Calculated properties

We ran rev-vdW-DF2 on W₃MoS₂Se₆ (space group No. 156) and found that its electron effective mass is 0.53 m0. When wurtzite GaN (space group P63mc) (+0.75% biaxial strain in the (0001) plane) is calculated with PBE+D3(BJ), the electron effective mass is 0.15 m0. Measurements on unstrained GaN (wurtzite, P63mc) find an electron mass of 0.2 m_e (at band edge). When Mo4S3Se4Te (space group Cm) (+1.6% uniaxial strain along [010]) is calculated with GFN1-xTB (tight binding), the electron effective mass is 0.78 m0. When BiSi2TaO8 (space group I-4m2) is calculated with DFT-PBE, the electron effective mass is 1.26 m0. We ran optB88-vdW on ZrSiC2 (space group P63mc) (-2.25% uniaxial strain along [0001]) and found that its electron effective mass is 0.51 m0. We ran DFT-PBE on CdZnSn₂O₆ (space group No. 146) and found that its electron effective mass is 0.16 m0. When B₆As₅N (space group No. 157) is calculated with GFN1-xTB (tight binding) (remark: doubtful), the electron effective mass is 0.41 m0. When Ga₂Al₃Sb₅ (space group No. 44) (-2.25% biaxial strain in the (100) plane, other dimensions held) is calculated with DFT-r2SCAN (remark: doubtful), the electron effective mass is 0.17 m0. When Mg₂CdZn₃O₆ (space group No. 156) (+2.4% biaxial strain in the (11-20) plane, other dimensions held) is calculated with r2SCAN+D4, the electron effective mass is 0.26 m0. When InAlS₃ (space group No. 161) is calculated with GLLB-SC, the electron effective mass is 0.22 m0. When BaCdAsF (space group No. 129) is calculated with rev-vdW-DF2, the electron effective mass is 0.23 m0. We ran mBJ on ZrO₂ (space group No. 137) (-1.5% biaxial strain in the (100) plane) and found that its electron effective mass is 1.00 m0. We ran DFT-PBE on ζ-Nb₂O₅ and found that its electron effective mass is 1.18 m0. In the lab, Nb2O5 (phase not stated) shows an electron mass of 3 m_e (density-of-states). When ScTaCl₈ (space group No. 3) (+6.75% shear strain between [010] and [100]) is calculated with PBE+D3(BJ), the electron effective mass is 2.74 m0. When Cu₃VSe₂S₂ (space group No. 35) (-2.4% biaxial strain in the (010) plane) is calculated with DFT-r2SCAN, the electron effective mass is 1.47 m0. When TiPtS₄ (space group No. 10) is calculated with DFT-PBE (remark: doubtful), the electron effective mass is 1.47 m0.